We ran r²SCAN on HSE06 geometries on Y at the Zr position complexed with Si at the Zr position in monoclinic ZrO2 (#14) (charge 0, spin 1/2, about C1 symmetry, nucleus: Zr with 7 O at 2.05 to 2.27 Å, 2.27 Å from the atom with the most spin) (remark: a lower, rearranged state exists) and found that its e²qQ/h (⁹¹Zr) is -26.7 MHz and its net unpaired spin inside the atomic Voronoi polyhedron is -0.006 electrons. When an In atom (bonded to 5 O; 2.61 Å from the defect) at interstitial H (charge +1; as a hydroxyl; nearest metals Zn at 2.4 Å, Ga at 2.4 Å, In at 2.6 Å, In at 2.6 Å and In at 2.7 Å) in amorphous multicomponent oxide with In, Ga and Zn cations in a mole ratio of 1:2:1 is calculated with LAK on r²SCAN geometries (remark: such values missed their lab check, which had only other elements; a learned potential made the glass), the C_Q(¹¹⁵In) is -155 MHz. When a Zn atom (bonded to 4 O; 3.94 Å from the defect) at an O vacancy holding one H (charge +1; as H on metal; the missing O was bonded to 3 In and 1 Ga; nearest metals In at 2.3 Å, In at 2.4 Å, Ga at 2.4 Å, In at 2.5 Å and Ga at 2.8 Å) in amorphous In-Ga-Zn oxide (In:Ga:Zn = 2:3:1) is calculated with LAK on r²SCAN geometries (remark: such values missed their lab check; a learned potential made the glass), the electric quadrupole interaction constant C_Q(⁶⁷Zn) is 22.2 MHz. When the recoil ejection of AlCl2 from the surface of initially bare Al(100), then modified (added Cl: 18.9 per nm²) (kick along the outward normal to the group AlCl2 as a whole, which has 2 Al-Cl bonds to the surface and whose Al lies 1.30 Å below the highest atom, 1.27 nm² cell at 0 K) is calculated with r²SCAN molecular dynamics (remark: not checked against measurements), the residual outward E_trans of escaped AlCl3 (est., E_recoil = 2.475 eV) is 0.27 eV and the residual outward E_trans of escaped AlCl3 (est., E_recoil = 3.663 eV) is 1.24 eV. When the exit-channel complex of the protolysis Si(NH2)3(OCH3)(g) + NH3(g) → Si(NH2)4(g) + CH3OH(g) (singlet) is calculated with ωB97X-D3(BJ), the r_Si–O (bond cleaved in the reaction) is 3.56 Å, the Si–O Mayer BO (bond cleaved in the reaction) is 0.02, the r_H–N (bond cleaved in the reaction) is 1.97 Å, the H–N Mayer BO (bond cleaved in the reaction) is 0.07, the r(Si–N) for the bond made in the reaction is 1.74 Å and the Mayer bond order of the new Si–N bond made by the reaction is 1.08. When the band of the N-H stretch of weakly hydrogen-bonded NH2 bonded to Hf and Si (the lower in wavenumber of 2 such; one mode per cell) at the reacting site after the step N-H* + Hf(NEtMe)4 → N-Hf(NEtMe)3* + HNEtMe on α-cristobalite SiO2(101) surface with 4.9 NH2/nm² (1.6 nm² cell) is calculated with r²SCAN+rVV10 (remark: such values missed their lab check in r2SCAN+rVV10; one of several forms of this termination; the product may have lower forms; rough for a hydrogen-bonded group), the ν_anh (Morse estimate) is 3140 1/cm. When the band of the symmetric N-H stretch of NH2 bonded to two Hf (3 modes per cell) at the reacting site before the step N-H* + HfCl4 → N-HfCl3* + HCl on aminated monoclinic-phase HfO2(001) surface with 3.8 nm⁻² bridging NH2 plus 3.8 nm⁻² bridging OH (1.1 nm² cell) is calculated with rev-vdW-DF2 (remark: such values missed their lab check in r2SCAN+rVV10), the harmonic vibrational frequency (intensity-weighted average) is 3377 1/cm. We ran optB88-vdW//rev-vdW-DF2 on the reaction Rh(acac)(CO)2* → Rh(acac)(CO)* + CO* on Rh(211) precovered with 7.3 CO per nm² (1.78 nm² cell, acac: acetylacetonate) (remark: the same calculation in rev-vdW-DF2 missed its lab check on clean surfaces' barriers; it binds differently on the clean surface) and found that its transition-state destabilisation relative to the clean surface, both energies referenced to the gas (positive = less stable) is 1.79 eV. When a Ga atom (bonded to 5 O at 1.83 to 1.99 Å) in indium gallium oxide (amorphous, 1 In per 2 Ga) (defect-free, quenched sample 4) is calculated with r2SCAN (remark: such values missed their lab check; a learned potential made the glass), the ⁷¹Ga quadrupolar coupling constant C_Q is -18.0 MHz and the quadrupolar asymmetry parameter ηQ is 0.61. When loss of one Cl atom from adsorbed Al(C2H5)Cl to the surface, forming Al(C2H5)* and Cl*, on Al-terminated NiAl(100) is calculated with r²SCAN+rVV10//rev-vdW-DF2 (remark: this method puts whole depositions too far uphill), the reaction energy with each species adsorbed separately is -0.60 eV. We ran RPBE//rev-vdW-DF2 on the reaction Ru(C6H6)(tmm)* → Ru(tmm)* + C6H6* on Ru(0001) precovered with 3.1 tmm per nm² (1.59 nm² cell, tmm: trimethylenemethane) (remark: no saddle, and the path may rise further; the reactant is unbound in this method, so this means little) and found that its barrier along the proposed path, relative to the adsorbed reactant is 6.13 eV. When the reactant complex of the gas-phase protolysis TiCp(OH)Cl2 + H2O → TiCp(OH)2Cl + HCl (singlet) is calculated with ωB97M-V//ωB97X-D3(BJ) (remark: not checked against measurements), the 298 K enthalpy referenced to the isolated reactants is -34.4 kJ mol⁻¹. We ran HSE06 on an interstitial Mn atom complexed with a substitutional Ga dopant in Si-I (charge 0, spin 2, about Cs symmetry, nucleus: Mn with 9 Si at 2.45 to 2.80 Å and 1 Ga at 2.49 Å, part of the defect and with the most spin) (remark: transition-metal guests' couplings missed their lab check; the orbital term is left out, and may be large) and found that its ⁵⁵Mn principal hyperfine coupling constant of smallest magnitude is -93.4 MHz, its ⁵⁵Mn principal hyperfine coupling constant of intermediate magnitude is -106 MHz, its largest-magnitude principal value of the ⁵⁵Mn hyperfine tensor is -130 MHz and its contact hyperfine coupling of manganese-55 arising from core spin polarization is -237 MHz. We ran HSE06 on r²SCAN+rVV10 geometries on a bilayer of H-WSeTe (Te-W-Se from the bottom) on H-WSeTe (Se-W-Te from the bottom) in AbA BaB stacking (sites lettered from the bottom, anions in capitals) (remark: not checked against measurements) and found that its valence-band maximum (VBM) at K vs. vacuum above the slab is -5.593 eV, its layer-projected weight of the valence band maximum (VBM) on layer 1 from the bottom is 50 %, its layer-projected weight of the valence band maximum (VBM) on layer 2 from the bottom is 50 %, its CB edge position (0.58 of the way from the zone centre to K) vs. top vacuum level is -3.966 eV, its contribution of layer 1 from the bottom to the conduction band minimum is 50 % and its contribution of layer 2 from the bottom to the conduction band minimum is 50 %. When the transition state of the gas-phase protolysis Si(CH3)3(N(CH3)2) + CH3CH2OH → Si(CH3)2(N(CH3)2)(OCH2CH3) + CH4 (singlet path) is calculated with ωB97X-D3(BJ), the forming H–C bond length is 1.50 Å and the Mayer bond order (MBO) of the H–C bond being formed is 0.36. When an In atom (with a share of the trapped electrons; neighbours O at 2.13, 2.14 and 2.15 Å; nearest metal Zn at 2.65 Å; 4.02 Å from the defect) at interstitial H (charge -1; as a hydroxyl; nearest metals In at 2.5 Å, In at 2.6 Å, In at 2.6 Å, In at 2.8 Å and In at 2.9 Å) in indium zinc oxide (amorphous, 5 In per 1 Zn) is calculated with HSE06 ΔSCF on r²SCAN geometries (remark: not checked against measurements; a learned potential made the glass; it may ionize in a larger cell; metals trap two of the electrons, and in HSE06 such forms are almost never as stable as charge +1; without the cell's charged background, about 0.2 eV higher per unit of positive charge), the ΔEB(In 3d) with respect to the pristine-film In average is -0.77 eV.